Computed values

RPBE ΔSCF on r2SCAN+rVV10 geometries run on Mo(110) surface with a 1/2 ML (2×1) oxygen overlayer in threefold sites, surface Mo atom (bonded to O and 10 Mo, and to Cl of the adsorbate; 1.1 Å below the adsorbate-free surface's top heavy atom; one of 3 alike) beside the adsorbed product of the step HfCl4 → HfCl3* + Cl*, adsorbed at a surface density of 0.89 × 10¹⁴ per cm² (remark: its lab check passed, but had no case like this; the product may have lower forms) finished: Mo 3d5/2 core-electron binding energy (CEBE) from E_F on a scale anchored to one measured line = 228.05 eV, Mo 3d5/2 binding energy shift relative to the substrate peak = 0.16 eV